Q: What does r2SCAN give for CaNaAuGeS4 (No. 5)?
A: The average electron effective mass is 0.62 m_0.

Q: What does rVV10 give for Ti3HfSSe7 (Cm)?
A: The volume is 23.0 Å^3/atom.

Task: estimate the GLLB-SC result for TlGaF6 (No. 148).
Answer: theoretical E_g 5.77 eV

Task: estimate the LDA result for TiPdSi2 (P4/mmm) (-1% biaxial strain in the (001) plane).
Answer: DOS near E_F (about ±0.2 eV) 0.454 states/eV per atom, Fermi velocity averaged over the Fermi surface 4.407 10⁵ m/s, strain-induced change in total energy 2.010 meV/atom and half-trace of the in-plane stress tensor (compression negative) -2.473 GPa

Task: estimate the SevenNet-0 (machine-learned potential) result for TlAlF6 (No. 148).
Answer: elastic modulus C44 41.71 GPa, Voigt-Reuss-Hill Poisson ratio ν_VRH 0.141, longitudinal wave speed c_L in a polycrystal 3.441 km s⁻¹, transverse wave speed c_T in a polycrystalline solid 2.226 km s⁻¹ and θ_D^el 303.7 K

Task: estimate the MVS result for SrCaSnPbTe4 (No. 10) (under uniaxial strain of +3% in the [010] direction).
Answer: hole effective mass m_h* harmonically averaged over directions 0.344 m_0

Q: What does PBEsol+DMFT give for Fe2TeSeS2 (No. 6) (+3% (100) biaxial strain)?
A: The theoretical E_g is 0.00 eV.

Q: What does PBEsol give for CaBi2SnO6 (No. 187)?
A: The theoretical lowest direct band-gap energy E_dir is 1.089 eV.

Task: estimate the r2SCAN result for YCuO3 (No. 167) (+1.6% (0001) biaxial strain).
Answer: strain along the (0001) plane normal -1.457 %

Task: estimate the MACE-MPA-0 (machine-learned potential) result for Rh2RuAl4 (No. 160).
Answer: elastic modulus C44 47.23 GPa, Voigt-Reuss-Hill Poisson ratio ν_VRH 0.299, longitudinal wave speed c_L in a polycrystal 5.680 km s⁻¹, transverse wave speed c_T in a polycrystalline solid 3.043 km s⁻¹ and θ_D^el 412.8 K

Q: What does HSE06 give for HfNiGeSi (No. 129) (remark: doubtful: it includes the strain energy of another functional's geometry)?
A: The formation enthalpy is -0.62 eV per atom.

Q: What does MACE-MPA-0 (machine-learned potential) give for VNi2Ga (No. 123)?
A: The formation enthalpy is -0.27 eV per atom.